* N2H4 adsorbed on Ru(0001) precovered with 3.1 Me-amd per nm², 1.59 nm² cell, Me-amd: N,N'-dimethylacetamidinate: rev-vdW-DF2 q_ads (Bader) 0.08 e, work function shift upon adsorption -0.03 eV, harmonic ν_max of the adsorbate 3419 cm-1